gas-phase reaction SnH3(NEt2) → SnH2(NEt2) + H by r²SCAN-D4//PBE0-D3(BJ) → ΔH_diss(298 K) of the bond 277.1 kJ mol⁻¹
the gas-phase reaction BMe3(AsH3) → BMe3 + AsH3 by r²SCAN-D4//PBE0-D3(BJ) (remark: this method missed its lab check; a ligand is only loosely held) → ΔH_diss(298 K) of the bond 3.1 kJ mol⁻¹
gas-phase reaction SeMe(CF3) → SeMe + CF3 by CCSD(T)//PBE0-D3(BJ) → ΔH_diss(298 K) of the bond 271.2 kJ mol⁻¹
gas-phase reaction Zr(NMe2)3(OSiH3) → Zr(NMe2)2(OSiH3) + NMe2 by ωB97M-V//PBE0-D3(BJ) (remark: not checked against measurements) → ΔH_diss(298 K) of the bond 368.6 kJ mol⁻¹, Gibbs free energy of reaction at 298 K and 1 bar 311 kJ mol⁻¹, Gibbs free energy of reaction at 500 K and 1 bar 270 kJ mol⁻¹, Gibbs free energy of reaction at 700 K and 1 bar 231 kJ mol⁻¹
the gas-phase reaction SnH3(CF3) → SnH3 + CF3 by CCSD(T)//PBE0-D3(BJ) → ΔH_diss(298 K) of the bond 278.2 kJ mol⁻¹
gas-phase reaction ReCp(CO)2(SMe2) → ReCp(CO)(SMe2) + CO by ωB97M(2)//PBE0-D3(BJ) (remark: not checked against measurements) → ΔH_diss(298 K) of the bond 277.4 kJ mol⁻¹
gas-phase reaction SiH2Cl2 → SiH2Cl + Cl by PBE0-D3(BJ) → ΔH_diss(298 K) of the bond 451.0 kJ mol⁻¹, reaction entropy ΔSr (298 K, 1 bar) 140 J/(mol K)
gas-phase reaction InMe(NH2)2 → InMe(NH2) + NH2 by r²SCAN-D4//PBE0-D3(BJ) (remark: not checked against measurements) → ΔH_diss(298 K) of the bond 285.4 kJ mol⁻¹